DFT results

According to HSE06, cubic pyrochlore Y$_{2}$Ge$_{2}$O$_{7}$ has an energy of formation of -2.71 eV/atom.